5-layer stack of WSe2 in AbA BcB AbA BcB CbC stacking, sites labeled bottom to top, uppercase for anions and lowercase for cations by rev-vdW-DF2 with spin-orbit coupling (remark: not checked against measurements) -> VB edge position at Γ relative to E<sub>vac</sub> on the upper side -5.054 eV, projected weight of the highest-energy valence band state on layer 1 from the bottom 5 %, projected weight of the highest-energy valence band state on layer 2 from the bottom 25 %, projected weight of the highest-energy valence band state on layer 3 from the bottom 34 %, projected weight of the highest-energy valence band state on layer 4 from the bottom 29 %, projected weight of the highest-energy valence band state on layer 5 from the bottom 7 %
bilayer of WSSe (Se-W-S from the bottom) on MoSSe (S-Mo-Se from the bottom) in AbA BaB stacking, sites labeled bottom to top, uppercase for anions and lowercase for cations, strained to the same lattice parameter by optB86b-vdW (remark: not checked against measurements) -> VBM relative to the vacuum level above -5.900 eV, conduction band edge E<sub>c</sub> relative to the vacuum level on the upper side -4.597 eV
antiparallel bilayer of H-WTe2 on H-MoTe2 in AbA BaB stacking, sites labeled bottom to top, uppercase for anions and lowercase for cations, strained to the same lattice parameter by DFT-LDA (remark: not checked against measurements) -> VBM relative to the vacuum level above -4.951 eV, conduction band edge E<sub>c</sub> relative to the vacuum level on the upper side -4.003 eV
single-layer SnS sheet with the SnS-type lattice, biaxial strain ε = -2%, relaxation started from a polar configuration by DFT (PBEsol) (remark: not checked against measurements; it has no polar well) -> VBM relative to the vacuum level above -4.400 eV, conduction band edge E<sub>c</sub> relative to the vacuum level on the upper side -3.265 eV
2D Ga<sub>2</sub>S<sub>3</sub> monolayer of the α-In<sub>2</sub>Se<sub>3</sub> structure type, relaxed from a polar start, fourfold metal below and sixfold above by DFT (PBEsol) (remark: not checked against measurements) -> VBM relative to the vacuum level above -6.783 eV, conduction band edge E<sub>c</sub> relative to the vacuum level on the upper side -5.033 eV
antiparallel bilayer SnSe<sub>2</sub> with AbC AcB stacking, 1 GPa out-of-plane compression, bottom-to-top site notation, anions capitalized by HSE06 on r2SCAN+rVV10 geometries (remark: not checked against measurements) -> VBM with respect to the top-side vacuum level (at 0.29 of the way from Γ to M) -6.474 eV, projected weight of the highest-energy valence band state on layer 1 from the bottom 57 %, projected weight of the highest-energy valence band state on layer 2 from the bottom 43 %, conduction band minimum at M relative to the top vacuum level -5.162 eV, fraction of the CBM probability density in layer 1 from the bottom 36 %, fraction of the CBM probability density in layer 2 from the bottom 64 %
a bilayer of H-WSTe (Te-W-S from the bottom) on WSe2 in AbA CbC stacking, sites lettered from the bottom, anions in capitals, strained to a common lattice by r2SCAN+rVV10 (remark: not checked against measurements) -> VB edge position at Γ relative to E<sub>vac</sub> on the upper side -5.956 eV, projected weight of the highest-energy valence band state on layer 1 from the bottom 2 %, projected weight of the highest-energy valence band state on layer 2 from the bottom 98 %, E<sub>CBM</sub>(K) − E<sub>vac</sub> (top side) -5.137 eV, fraction of the CBM probability density in layer 1 from the bottom 100 %, fraction of the CBM probability density in layer 2 from the bottom 0.00 %
4-layer stack of InSe in AbbA BccB AbbA BccB stacking, sites labeled bottom to top, uppercase for anions and lowercase for cations by rev-vdW-DF2 (remark: not checked against measurements) -> VBM relative to the vacuum level above -5.631 eV, conduction band edge E<sub>c</sub> relative to the vacuum level on the upper side -5.037 eV